DFT results

Crystal & Symmetry & System & Method & Remark & Magnetic moment [μB/atom] & experimental value \\
\hline
RuMnBr$_{6}$ & C2/m & - & r2SCAN+rVV10 & - & 0.85 & - \\
Mn$_{4}$C & Pm$\bar{3}$m & - & DFT-r2SCAN & - & 2.46 & - \\
PtSe$_2$Te$_2$V & P$\bar{3}$m1 & fixed TaPtSe$_2$Te$_2$ cell & r2SCAN+rVV10 & - & 0.22 & - \\
Ce$_{2}$GeBr$_{2}$ & P$\bar{3}$m1 & - & rev-vdW-DF2 & - & 0.37 & - \\
CoGeF$_{4}$ & C2/c & - & DFT-PBEsol & - & 0.50 & - \\
Heusler AlFe$_{2}$Ti & - & - & DFT-PBEsol & - & 0.23 & AlFe2Ti (phase not stated): saturation moment per atom = 0.0275 μB (4.2 K) \\
MnIr & P4/mmm & (001)-plane biaxial strain: +0.5% & DFT (LDA) & - & 0.00 & - \\
Cu$_{3}$Nb & Pm$\bar{3}$m & - & DFT (LDA) & doubtful & 0.00 & - \\
MnGe$_{3}$S$_{2}$Te$_{2}$ & R$\bar{3}$m & - & DFT-r2SCAN & - & 0.62 & - \\
NiMg$_{4}$STe$_{4}$ & I$\bar{4}$ & - & AM05 & - & 0.20 & - \\
K$_6$TiV$_2$F$_{18}$ & P-3m1, #164 & - & DFT-r2SCAN & - & 0.07 & - \\
FeTiN & P4/nmm & ++−− spin pattern & DFT-HSE06 & - & 0.03 & - \\
Ir$_{2}$FeGe & Fm$\bar{3}$m & - & optB88-vdW+SOC & - & 0.89 & - \\
Cr2FeGa & F-43m & - & mBEEF & doubtful & 0.24 & - \\
Pd$_{6}$RhCr & P4/mmm & (110)-plane biaxial strain: -3% & DFT-r2SCAN & doubtful & 0.00 & - \\
RhRb$_{3}$O$_{4}$ & I4/mmm & - & DFT-r2SCAN & - & 0.25 & - \\